When the recoil ejection of AlF from the surface of bare α-Al2O3(0001) treated so that O is replaced by 2 F (5.1 per nm²) (collective outward surface-normal recoil of 16.07 eV on AlF with its co-shared ligands, 2 Al-O, 2 Al-F and 1 F-Al substrate bonds, Al 1.70 Å below the highest atom, 1.37 nm² cell, 0 K, one trajectory) is calculated with r2SCAN molecular dynamics, the change in potential energy ΔU at t = 6.69 fs is 2.67 eV, the change in potential energy ΔU at t = 14.1 fs is 5.73 eV, the change in potential energy ΔU at t = 24.62 fs is 8.76 eV, the change in potential energy ΔU at t = 35.84 fs is 10.23 eV, the change in potential energy ΔU at t = 49.77 fs is 10.13 eV and the change in potential energy ΔU at t = 63.32 fs is 10.55 eV.
We ran PBEsol on r2SCAN geometries on iron diffusion via vacancies in hexagonal molybdenum phosphide (space group P-6m2, no. 187) (occupying the P lattice site, associated with a missing P atom) (remark: not checked against measurements; an upper bound; activation energies built on it missed their lab check) and found that its activation energy for migration within the (001) plane is 1.81 eV, its upper bound on the migration barrier for three-dimensional diffusion is 3.68 eV and its highest saddle-point energy for solute jumps, relative to the most stable solute–vacancy pair is 0.62 eV.
We ran r2SCAN+rVV10 with HSE06 band edges on the titanium interstitial in cristobalite-like germanium diselenide (space group I-42d, no. 122) (remark: a lower state may be missing; less sure for a partly filled d or f shell; a charge may not be stable; an unsure finite-size correction) and found that its trap level Et − Ev (+2/+3) is 0.23 eV and its trap depth Ec − Et (+2/+3) is 2.14 eV.
When Si3H8_ad → SiH3SiH2_ad + SiH3_ad on Ni-precovered NiSi2(111) (Si-term., 15.6 Ni_ad/nm²) (periodic surface cell of 1.15 square nanometres) is calculated with r2SCAN+rVV10//rev-vdW-DF2 (remark: the same calculation in rev-vdW-DF2 missed its lab check on clean surfaces' barriers; an adsorbate has partly split; it may split as it lands; the barrier may be far too high, as the path may not begin at the reactant's lowest pose; the saddle is mainly another motion than the bond's breaking), the reaction barrier measured from the adsorbed reactant is 0.74 eV.
When the reaction Mo(CH2CHCH2)4* → Mo(CH2CHCH2)3(CH2CHCH)* + H* on Mo(110) precovered with 9.1 NH per nm² (1.75 nm² cell) is calculated with harmonic transition-state theory on optB88-vdW//rev-vdW-DF2 (remark: the same calculation in rev-vdW-DF2 missed its lab check on clean surfaces' barriers; the layer rearranges into a higher form than its reference, and a lower one may exist; the layer has a lower arrangement that the search missed; a lower path may have been missed; may be too fast, as any rise to the separated fragments isn't counted), the log10 of the forward rate coefficient in s⁻¹ at 200 °C is 4.2, the log10 of the forward rate coefficient in s⁻¹ at 300 °C is 5.8 and the log10 of the forward rate coefficient in s⁻¹ at 400 °C is 7.0.
When Mg at a Σ = 13 (31-40)[0001] symmetric tilt GB in hexagonal close-packed Ru (most open Ru substitutional site, solute coverage 1/0.83 nm⁻²) is calculated with DFT (r2SCAN) (remark: this method missed its lab check), the E_seg vs. substitutional solute in bulk Ru (E_seg < 0: segregation favored) is -1.30 eV.
We ran hybrid DFT (HSE06) on mercury incorporated on the tin sublattice in tetragonal rutile tin dioxide (charge +1, spin 1/2, about C2h symmetry, nucleus: O with 1 Hg at 2.04 Å and 2 Sn at 2.11 Å, 3.01 Å from the atom with the most spin, mean of 2 alike) and found that its smallest-magnitude principal value of the ¹⁷O hyperfine tensor is -2.31 MHz, its ¹⁷O HFC principal value Aii (second largest in magnitude) is -2.80 MHz, its ¹⁷O HFC principal value Aii (greatest in magnitude) is -20.4 MHz and its core contribution to the ¹⁷O Fermi contact term is 4.67 MHz.
When an O atom (neighbours Ga at 1.84 Å (which has 4 O), Ga at 1.87 Å (4 O), Zn at 2.00 Å (4 O), In at 2.34 Å (5 O)) in amorphous In-Ga-Zn-O (In:Ga:Zn = 1:4:1) (no defects, quench #5, broadening = 1 eV, energy calibrated to expt. ZnO peak) is calculated with LAK with a full core hole on r2SCAN geometries (remark: not checked against measurements; a learned potential made the glass), the cross section at the 1st of 3 maxima in the O K-edge NEXAFS spectrum is 1.03 Mb, the σ_peak (O K-edge, 2nd of 3 peaks) is 1.01 Mb and the σ_peak (O K-edge XAS, peak 3 of 3) is 0.83 Mb.